reaction Ir(MeCp)(chd)* → Ir(cyclo[C(CH2)CHCHCHCH])(chd)* + H* on Ir(211) precovered with 5.5 H per nm², 1.82 nm² cell, chd: 1,3-cyclohexadiene / harmonic transition-state theory on r2SCAN+rVV10//rev-vdW-DF2 (remark: the same calculation in rev-vdW-DF2 missed its lab check on clean surfaces' barriers; may be too fast, as any rise to the separated fragments isn't counted) / log10 of the reaction probability per collision from the gas (300 °C, if the layer doesn't block it): 0.0
the reaction Rh(EtCp)(chd)* → Rh(cyclo[CH2CHCHCHCHCH])(EtCp)* + H* on Rh(211) precovered with 11.2 H per nm², 1.78 nm² cell, chd: 1,3-cyclohexadiene / harmonic transition-state theory on RPBE//rev-vdW-DF2 (remark: the barrier may be far too high, as the path may not begin at the reactant's lowest pose; only an estimate, as no saddle converged; may be too fast, as any rise to the separated fragments isn't counted; further bonds break past the saddle) / log10 of the reaction probability per collision from the gas (300 °C, if the layer doesn't block it): -18.3
(CH3)2NNH2* → CH3N(CH2)NH2* + H* on acac-precovered Ru(0001) (2.5 acac/nm²), 1.59 nm² cell, acac: acetylacetonate / harmonic transition-state theory on optB88-vdW//rev-vdW-DF2 (remark: the same calculation in rev-vdW-DF2 missed its lab check on clean surfaces' barriers; any barrier to entering the layer is left out; may be too fast, as any rise to the separated fragments isn't counted) / log10 of the reaction probability per collision from the gas (300 °C, if the layer doesn't block it): 0.0
reaction NbH3Cp2* → NbH2Cp2* + H* on Si-terminated NbSi2(10-12) precovered with 4.9 I per nm², periodic surface cell of 2.05 square nanometres / harmonic transition-state theory on r2SCAN+rVV10//rev-vdW-DF2 (remark: the same calculation in rev-vdW-DF2 missed its lab check on clean surfaces' barriers; the surface itself rearranges; any barrier to entering the layer is left out; may be too fast, as any rise to the separated fragments isn't counted) / log10 of the reaction probability per collision from the gas (300 °C, if the layer doesn't block it): -1.6
the reaction Mo(C6H6)2* → Mo(cyclo[CCHCHCHCHCH])(C6H6)* + H* on Si-terminated tetragonal MoSi2(112) precovered with 4.8 H per nm², 1.65 nm² cell / harmonic transition-state theory on optB88-vdW//rev-vdW-DF2 (remark: the same calculation in rev-vdW-DF2 missed its lab check on clean surfaces' barriers; the surface itself rearranges; any barrier to entering the layer is left out; may be too fast, as any rise to the separated fragments isn't counted) / log10 of the reaction probability per collision from the gas (300 °C, if the layer doesn't block it): -4.2
the reaction Mo((CH3)3CN)2(N(CH3)2)2* → Mo((CH3)3CN)2(N(CH3)2)* + N(CH3)2* on Mo(110) precovered with 9.1 CO per nm², 1.75 nm² cell / harmonic transition-state theory on rev-vdW-DF2 (remark: this method missed its lab check on clean surfaces' barriers; any barrier to entering the layer is left out; may be too fast, as any rise to the separated fragments isn't counted) / log10 of the reaction probability per collision from the gas (300 °C, if the layer doesn't block it): 0.0
reaction Pt(CH3)3(Cp)* → Pt(cyclo[CCHCHCHCH])(CH3)3* + H* on Si-terminated PtSi(011) (axes b < a < c) precovered with 2.5 H per nm², periodic surface cell of 1.58 square nanometres / harmonic transition-state theory on optB88-vdW//rev-vdW-DF2 (remark: the same calculation in rev-vdW-DF2 missed its lab check on clean surfaces' barriers; any barrier to entering the layer is left out; may be too fast, as any rise to the separated fragments isn't counted) / log10 of the reaction probability per collision from the gas (300 °C, if the layer doesn't block it): -2.8
dissociation step O$_2$(ad) → 2 O(ad) on tetragonal WSi$_2$(112) with Si termination and 12.9 × 10¹⁴ preadsorbed O atoms per cm², periodic surface cell of 1.24 square nanometres / harmonic transition-state theory on r2SCAN+rVV10//rev-vdW-DF2 (remark: the same calculation in rev-vdW-DF2 missed its lab check on clean surfaces' barriers; the surface itself rearranges; the layer rearranges into a higher form than its reference, and a lower one may exist; may include a further rebuilding of the surface; any barrier to entering the layer is left out) / log10 of the reaction probability per collision from the gas (300 °C, if the layer doesn't block it): 0.0
the reaction AlH(CH3)2* → AlH(CH3)* + CH3* on Al-terminated θ-CuAl2(001) precovered with 9.6 Cl per nm², 1.46 nm² cell / harmonic transition-state theory on rev-vdW-DF2 (remark: this method missed its lab check on clean surfaces' barriers; the layer has a lower arrangement that the search missed; the barrier may be too high, as the path starts above the reactants' lowest state; the surface itself rearranges; the layer rearranges into a higher form than its reference, and a lower one may exist; may include a further rebuilding of the surface; any barrier to entering the layer is left out) / log10 of the reaction probability per collision from the gas (300 °C, if the layer doesn't block it): -5.8
the reaction SiHCl3* → SiHCl2* + Cl* on Ru/Si-terminated CsCl-type RuSi(110) precovered with 12.3 O per nm², 0.97 nm² cell / harmonic transition-state theory on rev-vdW-DF2 (remark: this method missed its lab check on clean surfaces' barriers; the layer has a lower arrangement that the search missed; the barrier may be too high, as the path starts above the reactants' lowest state; the surface itself rearranges; counts from the reactant's rearranged layer; the top may be too high, as its layer is in a higher form than the reactant's; the search may have missed a lower arrangement of the layer; may include a further rebuilding of the surface) / log10 of the reaction probability per collision from the gas (300 °C, if the layer doesn't block it): -27.3